Simulation summary

compound; case; method; remark; distance between N and its nearest neighbor Sc in the -3 charge state [Å]
cubic Sc₂O₃; N in an interstitial position; DD-RSH-CAM; the guest may have taken a host atom's site; 1.99